Simulation summary

[r²SCAN] diffusion of the pair of substitutional Cu and a vacancy on Ru sites along the Σ3 (111)[1-10] symmetric tilt grain boundary in CsCl-type RuAl (remark: not checked against measurements): segregation energy of the defect from the RuAl lattice interior (negative = trapped at the boundary) = -0.85 eV